DFT results

compound, space group, method, result
KSbTe2, R3m, PBEsol, hole mass (harmonic mean over directions) 0.788 m_e; shear modulus (Hill average) 15.18 GPa; Young's modulus (Hill average) 38.67 GPa; elastic constant C11 49.11 GPa; elastic constant C12 18.82 GPa
Ca3O6Sc2, "I4/mmm, No. 139", LAK, hole mass (harmonic mean over directions) 1.270 m_e